Simulation summary

Formula & Space group & Case & Theory & Remark & Result \\
\hline
reaction Ni(acac)* + H* → Ni* + Hacac* on Si-terminated NiSi2(111) & - & Hacac: acetylacetone (enol), acac: acetylacetonate & harmonic transition-state theory on r2SCAN+rVV10//rev-vdW-DF2 & the same calculation in rev-vdW-DF2 missed its lab check on barriers; the barrier may be far too high, as the path may not begin at the reactant's lowest pose; only an estimate, as no saddle converged & log10 of the forward reaction rate per site in s⁻¹ at unit coverages and 200 °C -3.9; log10 of the forward reaction rate per site in s⁻¹ at unit coverages and 300 °C -0.6; log10 of the forward reaction rate per site in s⁻¹ at unit coverages and 400 °C 1.7; log10(k$_{rev}$/s⁻¹) at 300 °C, per site at unit coverages 4.3 \\
amorphous In-Ga-Zn-O (In:Ga:Zn = 4:1:1) & - & In atom (bonded to 5 O; 3.93 Å from the defect) at an O vacancy holding one H (charge +1; as H on metal; the missing O was bonded to 4 In; nearest metals In at 2.0 Å, In at 2.1 Å, In at 2.2 Å, In at 2.8 Å and In at 3.7 Å) & r2SCAN meta-GGA & such values missed their lab check, which had only other elements; a learned potential made the glass & indium-115 quadrupolar coupling C_Q 163 MHz; EFG asymmetry parameter η 0.46 \\
α-cristobalite SiO2(101) with 4.9 single silanols per nm² & - & etch step (*O)3SiCl + HF(g) → (*O)2SiClF + *OH (HF breaking the Si-O back bond), 1.63 nm² cell & HSE06-D3(BJ)//r2SCAN+rVV10 & not checked against measurements & E$_{ads}$ = E(surface + reactant) − E(surface) − E(reactant) -0.60 eV; E(product) − E(separated reactants) 0.68 eV; reaction energy from separated reactants to product at the most favorable site found -0.31 eV \\
a-InGaZnO$_4$ (low density, 5.24 g/cc) & - & O atom (bonded to 1 In, 1 Ga and 1 Zn at 1.84 to 2.08 Å), defect-free, quenched sample 8 & HSE06 on r2SCAN geometries & such values missed their lab check; a learned potential made the glass & oxygen-17 quadrupolar coupling C_Q 5.50 MHz \\
diamond cubic silicon & #227 & vacancy–As defect pair (VSi–AsSi), net spin 1 μB at charge 0 and 0 μB at charge -1 & r2SCAN meta-GGA & the spin is unsure; this method missed its lab check & (0/-1) defect level above the top of the valence band 0.59 eV; (0/-1) defect level below the bottom of the conduction band 0.18 eV \\
hydroxylated monoclinic HfO$_2$($\bar{1}$11) surface (2.3 terminal OH/nm², 2.3 bridging OH/nm²) & - & Hf atom (in HfI3; bonded to 3 I, and to 3 O of the surface) of reacted HfI4 (split into HfI3 (on Hf and O) and I (on Hf)), coverage 0.76 per nm² & HSE06 ΔSCF on r2SCAN+rVV10 geometries & not checked against measurements; other products may be lower; less sure for a transition metal in a compound & Hf 4f7/2 CLS relative to Hf coordinated to 4 I in an isolated HfI$_4$ molecule -1.41 eV \\
4H-SiC(0001), with one H on each top Si atom & - & tetrakis(dimethylamido)hafnium adsorbed, 0.98 nm² cell, gas at 10 Pa & transition-state theory on r2SCAN+rVV10 & not checked against measurements; on the hexagonally stacked one of this polytype's two terraces & base-10 logarithm of the equilibrium fractional coverage of the intact adsorbate at 250 °C, without reactions -10.4 \\
N$_2$ adsorbed on the Mo(110) surface precovered with 16.9 × 10^14 Si atoms/cm² & - & 1.12 nm² cell & rev-vdW-DF2 & this method missed its lab check on clean surfaces; it binds differently on the clean surface & ΔΔE_ads vs. clean surface (positive = weaker binding) 1.48 eV \\
beta-silicon nitride & - & native Si interstitial (Si$_{i}$), net spin 1 μB at charge +3 and 0 μB at charge +2, in a metastable form at charge +2 & DD-r2SCAN & such barriers missed their lab check, and real ones can be far lower & classical h⁺ capture barrier (CCD curve crossing, q$_{initial}$ = +2) 0.02 eV; hole capture barrier from Marcus theory (initial charge state +2) 0.02 eV \\
α-aluminum fluoride & #167 & Fe atom occupying an Al lattice site (FeAl) & HSE06 hybrid DFT & less sure for a partly filled d or f shell; the carriers may be the host's own; a charge may not be stable; the host's gap may be too narrow; this method missed its lab check & (+1/0) defect level above the top of the valence band 0.96 eV; (+1/0) defect level below the bottom of the conduction band 9.57 eV \\
a free-standing (10-10) film of 6 cation layers cut from wurtzite (P63mc) AlN & - & 2×1 cell, with 4 H2O taken up on each face per 31 Å² cell & r2SCAN+rVV10 & not checked against measurements & mean bond length of NH bound to 3 cations (inside the film) 1.89 Å; mean Bader charge of NH bound to 3 cations (inside the film) -1.62 e; mean bond length of O bound to 3 cations (inside the film) 1.81 Å; mean Bader charge of O bound to 3 cations (inside the film) -1.69 e \\
the fcc Ir(111) / 4 atomic planes of bcc W(110) / fcc Ir(111) junction & - & listed from the bottom up, matched at 15:14:15 surface cells, strained by up to 1.8%, each crystal's close-packed rows turned from the last one's by 11° then 11°, the two leads aligned & RPBE & the same calculation in r2SCAN missed its lab check; an idealized interface & adhesion energy between the tungsten layer and the upper iridium 4.71 J/m² \\
a free-standing (201) film of 5 cation layers cut from antipolar orthorhombic (Pbca) ZrO2 & - & indexed on a 10.1 × 5.3 × 5.1 Å cell, bare & LDA on r2SCAN+rVV10 geometries & not checked against measurements & energy of the parent bulk crystal relative to the bulk monoclinic (P21/c) phase 26.4 meV per cation \\
2,2,6,6-tetramethyl-3,5-heptanedione (enol) adsorbed on Ru(0001), with a full layer of H in fcc hollows & - & coverage 0.63 per nm², intact & vdW-DF2 & not checked against measurements & adsorption energy, negative when adsorption is favourable -0.65 eV \\
RuAl(110) (clean surface) & - & surface Ru atom (bonded to 6 Al and 4 Ru, and to C of the adsorbate; 0.1 Å above the adsorbate-free surface's top heavy atom; one of 2 alike) beside reacted Cr(CO)6 (split into C5CrO5 (on Al and Ru) and CO (on Al and Ru)), coverage 1.00 per nm² & r2SCAN ΔSCF on r2SCAN+rVV10 geometries & its lab check passed, but had no case like this; its calibration, in a metal, may not carry over; other products may be lower & binding energy E$_b$ of the ruthenium 3d5/2 level with respect to the Fermi energy after calibration to one experimental line 278.71 eV \\
clean Pd(111) slab & - & etch step CF4(g) → CF3 (on 1 Pd) + F (on 3 Pd) (CF4 breaking its C-F bond), 1.05 nm² cell & rev-vdW-DF2//r2SCAN+rVV10 & not checked against measurements; its electronic state is in doubt & intrinsic barrier from the adsorbed state 2.29 eV; E$_{TS}$ − E$_{separated}$ reactants 2.15 eV; reverse activation energy 1.79 eV; overall activation energy, taken as the largest climb from any state to a later one 2.29 eV \\